{"compound": "Sr3SbBr3", "space_group": "Pm-3m, no. 221", "method": "AMSET without the carriers' screening of phonons (r²SCAN's bands fitted to HSE06's, with spin-orbit coupling)", "fraction of hole scattering due to polar phonons in the pure crystal at 600 K [%]": 99, "AMSET p-type PF_best/PF_worst at 600 K and the optimal doping for the best axis": 1.0, "maximum p-type power factor along the best axis at 600 K from AMSET [μW/(cm K²)]": 2.9, "p-type conductivity at p = 10¹⁹ cm⁻³ and 600 K (AMSET) [S/cm]": 14, "AMSET-calculated mobility at 600 K for a hole concentration of 10¹⁹ cm⁻³ [cm² V⁻¹ s⁻¹]": 9}
{"compound": "Mg3TeSe2", "space_group": "Cc, no. 9", "method": "AMSET without the carriers' screening of phonons (r²SCAN's bands fitted to HSE06's, with spin-orbit coupling)", "fraction of hole scattering due to polar phonons in the pure crystal at 600 K [%]": 86, "AMSET p-type PF_best/PF_worst at 600 K and the optimal doping for the best axis": 3.3, "maximum p-type power factor along the best axis at 600 K from AMSET [μW/(cm K²)]": 5.9, "p-type conductivity at p = 10¹⁹ cm⁻³ and 600 K (AMSET) [S/cm]": 3, "AMSET-calculated mobility at 600 K for a hole concentration of 10¹⁹ cm⁻³ [cm² V⁻¹ s⁻¹]": 2}
{"compound": "Pb2TeS", "space_group": "R-3m, no. 166", "method": "AMSET without the carriers' screening of phonons (r²SCAN's bands fitted to HSE06's, with spin-orbit coupling)", "fraction of hole scattering due to polar phonons in the pure crystal at 600 K [%]": 98, "AMSET p-type PF_best/PF_worst at 600 K and the optimal doping for the best axis": 1.2, "maximum p-type power factor along the best axis at 600 K from AMSET [μW/(cm K²)]": 21.4, "p-type conductivity at p = 10¹⁹ cm⁻³ and 600 K (AMSET) [S/cm]": 172, "AMSET-calculated mobility at 600 K for a hole concentration of 10¹⁹ cm⁻³ [cm² V⁻¹ s⁻¹]": 107}
{"compound": "BaSiP2", "space_group": "C2/c, no. 15", "method": "AMSET without the carriers' screening of phonons (r²SCAN's bands fitted to HSE06's, with spin-orbit coupling)", "fraction of hole scattering due to polar phonons in the pure crystal at 600 K [%]": 96, "AMSET p-type PF_best/PF_worst at 600 K and the optimal doping for the best axis": 3.1, "maximum p-type power factor along the best axis at 600 K from AMSET [μW/(cm K²)]": 5.3, "p-type conductivity at p = 10¹⁹ cm⁻³ and 600 K (AMSET) [S/cm]": 2, "AMSET-calculated mobility at 600 K for a hole concentration of 10¹⁹ cm⁻³ [cm² V⁻¹ s⁻¹]": 1}
{"compound": "Cu2BeSnS4", "space_group": "I-42m, no. 121", "method": "AMSET without the carriers' screening of phonons (r²SCAN's bands fitted to HSE06's, with spin-orbit coupling)", "fraction of hole scattering due to polar phonons in the pure crystal at 600 K [%]": 97, "AMSET p-type PF_best/PF_worst at 600 K and the optimal doping for the best axis": 1.3, "maximum p-type power factor along the best axis at 600 K from AMSET [μW/(cm K²)]": 22.3, "p-type conductivity at p = 10¹⁹ cm⁻³ and 600 K (AMSET) [S/cm]": 34, "AMSET-calculated mobility at 600 K for a hole concentration of 10¹⁹ cm⁻³ [cm² V⁻¹ s⁻¹]": 21}
{"compound": "Li2SnSe3", "space_group": "Cc, no. 9", "method": "AMSET without the carriers' screening of phonons (r²SCAN's bands fitted to HSE06's, with spin-orbit coupling)", "fraction of hole scattering due to polar phonons in the pure crystal at 600 K [%]": 93, "AMSET p-type PF_best/PF_worst at 600 K and the optimal doping for the best axis": 2.5, "maximum p-type power factor along the best axis at 600 K from AMSET [μW/(cm K²)]": 4.5, "p-type conductivity at p = 10¹⁹ cm⁻³ and 600 K (AMSET) [S/cm]": 6, "AMSET-calculated mobility at 600 K for a hole concentration of 10¹⁹ cm⁻³ [cm² V⁻¹ s⁻¹]": 4}
{"compound": "CuPdSbS3", "space_group": "P2_12_12_1, no. 19", "method": "AMSET without the carriers' screening of phonons (r²SCAN's bands fitted to HSE06's, with spin-orbit coupling)", "fraction of hole scattering due to polar phonons in the pure crystal at 600 K [%]": 92, "AMSET p-type PF_best/PF_worst at 600 K and the optimal doping for the best axis": 1.7, "maximum p-type power factor along the best axis at 600 K from AMSET [μW/(cm K²)]": 22.9, "p-type conductivity at p = 10¹⁹ cm⁻³ and 600 K (AMSET) [S/cm]": 23, "AMSET-calculated mobility at 600 K for a hole concentration of 10¹⁹ cm⁻³ [cm² V⁻¹ s⁻¹]": 15}
{"compound": "Na3CuTe2", "space_group": "Pnma, no. 62", "method": "AMSET without the carriers' screening of phonons (r²SCAN's bands fitted to HSE06's, with spin-orbit coupling)", "fraction of hole scattering due to polar phonons in the pure crystal at 600 K [%]": 89, "AMSET p-type PF_best/PF_worst at 600 K and the optimal doping for the best axis": 224.2, "maximum p-type power factor along the best axis at 600 K from AMSET [μW/(cm K²)]": 27.6, "p-type conductivity at p = 10¹⁹ cm⁻³ and 600 K (AMSET) [S/cm]": 9, "AMSET-calculated mobility at 600 K for a hole concentration of 10¹⁹ cm⁻³ [cm² V⁻¹ s⁻¹]": 6}
{"compound": "Cu2AlBSe4", "space_group": "I-4, no. 82", "method": "AMSET without the carriers' screening of phonons (r²SCAN's bands fitted to HSE06's, with spin-orbit coupling)", "fraction of hole scattering due to polar phonons in the pure crystal at 600 K [%]": 96, "AMSET p-type PF_best/PF_worst at 600 K and the optimal doping for the best axis": 1.2, "maximum p-type power factor along the best axis at 600 K from AMSET [μW/(cm K²)]": 21.6, "p-type conductivity at p = 10¹⁹ cm⁻³ and 600 K (AMSET) [S/cm]": 36, "AMSET-calculated mobility at 600 K for a hole concentration of 10¹⁹ cm⁻³ [cm² V⁻¹ s⁻¹]": 23}
{"compound": "Ag2InGaS4", "space_group": "I-4, no. 82", "method": "AMSET without the carriers' screening of phonons (r²SCAN's bands fitted to HSE06's, with spin-orbit coupling)", "fraction of hole scattering due to polar phonons in the pure crystal at 600 K [%]": 86, "AMSET p-type PF_best/PF_worst at 600 K and the optimal doping for the best axis": 1.1, "maximum p-type power factor along the best axis at 600 K from AMSET [μW/(cm K²)]": 9.2, "p-type conductivity at p = 10¹⁹ cm⁻³ and 600 K (AMSET) [S/cm]": 9, "AMSET-calculated mobility at 600 K for a hole concentration of 10¹⁹ cm⁻³ [cm² V⁻¹ s⁻¹]": 6}
{"compound": "RhTaO4", "space_group": "I4_1md, no. 109", "method": "AMSET without the carriers' screening of phonons (r²SCAN's bands fitted to HSE06's, with spin-orbit coupling)", "fraction of hole scattering due to polar phonons in the pure crystal at 600 K [%]": 98, "AMSET p-type PF_best/PF_worst at 600 K and the optimal doping for the best axis": 1.2, "maximum p-type power factor along the best axis at 600 K from AMSET [μW/(cm K²)]": 4.3, "p-type conductivity at p = 10¹⁹ cm⁻³ and 600 K (AMSET) [S/cm]": 4, "AMSET-calculated mobility at 600 K for a hole concentration of 10¹⁹ cm⁻³ [cm² V⁻¹ s⁻¹]": 3}
{"compound": "CuCdAlS3", "space_group": "Cm, no. 8", "method": "AMSET without the carriers' screening of phonons (r²SCAN's bands fitted to HSE06's, with spin-orbit coupling)", "fraction of hole scattering due to polar phonons in the pure crystal at 600 K [%]": 93, "AMSET p-type PF_best/PF_worst at 600 K and the optimal doping for the best axis": 63.9, "maximum p-type power factor along the best axis at 600 K from AMSET [μW/(cm K²)]": 20.5, "p-type conductivity at p = 10¹⁹ cm⁻³ and 600 K (AMSET) [S/cm]": 10, "AMSET-calculated mobility at 600 K for a hole concentration of 10¹⁹ cm⁻³ [cm² V⁻¹ s⁻¹]": 6}
{"compound": "ScNbPd2Sn2", "space_group": "R3m, no. 160", "method": "AMSET without the carriers' screening of phonons (r²SCAN's bands fitted to HSE06's, with spin-orbit coupling)", "fraction of hole scattering due to polar phonons in the pure crystal at 600 K [%]": 88, "AMSET p-type PF_best/PF_worst at 600 K and the optimal doping for the best axis": 3.0, "maximum p-type power factor along the best axis at 600 K from AMSET [μW/(cm K²)]": 68.0, "p-type conductivity at p = 10¹⁹ cm⁻³ and 600 K (AMSET) [S/cm]": 47, "AMSET-calculated mobility at 600 K for a hole concentration of 10¹⁹ cm⁻³ [cm² V⁻¹ s⁻¹]": 29}
{"compound": "Mg4Te3Se", "space_group": "P-4m2, no. 115", "method": "AMSET without the carriers' screening of phonons (r²SCAN's bands fitted to HSE06's, with spin-orbit coupling)", "fraction of hole scattering due to polar phonons in the pure crystal at 600 K [%]": 90, "AMSET p-type PF_best/PF_worst at 600 K and the optimal doping for the best axis": 6.2, "maximum p-type power factor along the best axis at 600 K from AMSET [μW/(cm K²)]": 9.1, "p-type conductivity at p = 10¹⁹ cm⁻³ and 600 K (AMSET) [S/cm]": 7, "AMSET-calculated mobility at 600 K for a hole concentration of 10¹⁹ cm⁻³ [cm² V⁻¹ s⁻¹]": 5}
{"compound": "Cu2HgSiS4", "space_group": "Pmn21", "method": "AMSET without the carriers' screening of phonons (r²SCAN's bands fitted to HSE06's, with spin-orbit coupling)", "fraction of hole scattering due to polar phonons in the pure crystal at 600 K [%]": 97, "AMSET p-type PF_best/PF_worst at 600 K and the optimal doping for the best axis": 3.0, "maximum p-type power factor along the best axis at 600 K from AMSET [μW/(cm K²)]": 14.5, "p-type conductivity at p = 10¹⁹ cm⁻³ and 600 K (AMSET) [S/cm]": 8, "AMSET-calculated mobility at 600 K for a hole concentration of 10¹⁹ cm⁻³ [cm² V⁻¹ s⁻¹]": 5}
{"compound": "AlTe", "space_group": "P6_3/mmc, no. 194", "method": "AMSET without the carriers' screening of phonons (r²SCAN's bands fitted to HSE06's, with spin-orbit coupling)", "fraction of hole scattering due to polar phonons in the pure crystal at 600 K [%]": 79, "AMSET p-type PF_best/PF_worst at 600 K and the optimal doping for the best axis": 3.1, "maximum p-type power factor along the best axis at 600 K from AMSET [μW/(cm K²)]": 19.3, "p-type conductivity at p = 10¹⁹ cm⁻³ and 600 K (AMSET) [S/cm]": 28, "AMSET-calculated mobility at 600 K for a hole concentration of 10¹⁹ cm⁻³ [cm² V⁻¹ s⁻¹]": 17}
{"compound": "CuBe2GaTe4", "space_group": "I-42m, no. 121", "method": "AMSET without the carriers' screening of phonons (r²SCAN's bands fitted to HSE06's, with spin-orbit coupling)", "fraction of hole scattering due to polar phonons in the pure crystal at 600 K [%]": 94, "AMSET p-type PF_best/PF_worst at 600 K and the optimal doping for the best axis": 1.0, "maximum p-type power factor along the best axis at 600 K from AMSET [μW/(cm K²)]": 20.8, "p-type conductivity at p = 10¹⁹ cm⁻³ and 600 K (AMSET) [S/cm]": 95, "AMSET-calculated mobility at 600 K for a hole concentration of 10¹⁹ cm⁻³ [cm² V⁻¹ s⁻¹]": 59}
{"compound": "stannite-type Cu2CdSiTe4", "method": "AMSET without the carriers' screening of phonons (r²SCAN's bands fitted to HSE06's, with spin-orbit coupling)", "fraction of hole scattering due to polar phonons in the pure crystal at 600 K [%]": 91, "AMSET p-type PF_best/PF_worst at 600 K and the optimal doping for the best axis": 1.1, "maximum p-type power factor along the best axis at 600 K from AMSET [μW/(cm K²)]": 26.9, "p-type conductivity at p = 10¹⁹ cm⁻³ and 600 K (AMSET) [S/cm]": 106, "AMSET-calculated mobility at 600 K for a hole concentration of 10¹⁹ cm⁻³ [cm² V⁻¹ s⁻¹]": 66}
{"compound": "MgCdTeS", "space_group": "R3m, no. 160", "method": "AMSET without the carriers' screening of phonons (r²SCAN's bands fitted to HSE06's, with spin-orbit coupling)", "fraction of hole scattering due to polar phonons in the pure crystal at 600 K [%]": 93, "AMSET p-type PF_best/PF_worst at 600 K and the optimal doping for the best axis": 316.1, "maximum p-type power factor along the best axis at 600 K from AMSET [μW/(cm K²)]": 8.8, "p-type conductivity at p = 10¹⁹ cm⁻³ and 600 K (AMSET) [S/cm]": 32, "AMSET-calculated mobility at 600 K for a hole concentration of 10¹⁹ cm⁻³ [cm² V⁻¹ s⁻¹]": 20}
{"compound": "AgCuMgSiTe4", "space_group": "I-4, no. 82", "method": "AMSET without the carriers' screening of phonons (r²SCAN's bands fitted to HSE06's, with spin-orbit coupling)", "fraction of hole scattering due to polar phonons in the pure crystal at 600 K [%]": 94, "AMSET p-type PF_best/PF_worst at 600 K and the optimal doping for the best axis": 1.1, "maximum p-type power factor along the best axis at 600 K from AMSET [μW/(cm K²)]": 21.5, "p-type conductivity at p = 10¹⁹ cm⁻³ and 600 K (AMSET) [S/cm]": 75, "AMSET-calculated mobility at 600 K for a hole concentration of 10¹⁹ cm⁻³ [cm² V⁻¹ s⁻¹]": 47}
{"compound": "Sc2SeS2", "space_group": "Immm, no. 71", "method": "AMSET without the carriers' screening of phonons (r²SCAN's bands fitted to HSE06's, with spin-orbit coupling)", "fraction of hole scattering due to polar phonons in the pure crystal at 600 K [%]": 98, "AMSET p-type PF_best/PF_worst at 600 K and the optimal doping for the best axis": 3.5, "maximum p-type power factor along the best axis at 600 K from AMSET [μW/(cm K²)]": 14.9, "p-type conductivity at p = 10¹⁹ cm⁻³ and 600 K (AMSET) [S/cm]": 27, "AMSET-calculated mobility at 600 K for a hole concentration of 10¹⁹ cm⁻³ [cm² V⁻¹ s⁻¹]": 17}
{"compound": "Na2SiO3", "space_group": "Cmc2_1, no. 36", "method": "AMSET without the carriers' screening of phonons (r²SCAN's bands fitted to HSE06's, with spin-orbit coupling)", "fraction of hole scattering due to polar phonons in the pure crystal at 600 K [%]": 93, "AMSET p-type PF_best/PF_worst at 600 K and the optimal doping for the best axis": 2.4, "maximum p-type power factor along the best axis at 600 K from AMSET [μW/(cm K²)]": 1.8, "p-type conductivity at p = 10¹⁹ cm⁻³ and 600 K (AMSET) [S/cm]": 0.00, "AMSET-calculated mobility at 600 K for a hole concentration of 10¹⁹ cm⁻³ [cm² V⁻¹ s⁻¹]": 0.0}
{"compound": "Ga2AlN3", "space_group": "Imm2, no. 44", "method": "AMSET without the carriers' screening of phonons (r²SCAN's bands fitted to HSE06's, with spin-orbit coupling)", "fraction of hole scattering due to polar phonons in the pure crystal at 600 K [%]": 89, "AMSET p-type PF_best/PF_worst at 600 K and the optimal doping for the best axis": 1.3, "maximum p-type power factor along the best axis at 600 K from AMSET [μW/(cm K²)]": 20.9, "p-type conductivity at p = 10¹⁹ cm⁻³ and 600 K (AMSET) [S/cm]": 14, "AMSET-calculated mobility at 600 K for a hole concentration of 10¹⁹ cm⁻³ [cm² V⁻¹ s⁻¹]": 9}
{"compound": "CuAlGeSe4", "space_group": "I-4", "method": "AMSET without the carriers' screening of phonons (r²SCAN's bands fitted to HSE06's, with spin-orbit coupling)", "fraction of hole scattering due to polar phonons in the pure crystal at 600 K [%]": 94, "AMSET p-type PF_best/PF_worst at 600 K and the optimal doping for the best axis": 1.1, "maximum p-type power factor along the best axis at 600 K from AMSET [μW/(cm K²)]": 24.3, "p-type conductivity at p = 10¹⁹ cm⁻³ and 600 K (AMSET) [S/cm]": 22, "AMSET-calculated mobility at 600 K for a hole concentration of 10¹⁹ cm⁻³ [cm² V⁻¹ s⁻¹]": 14}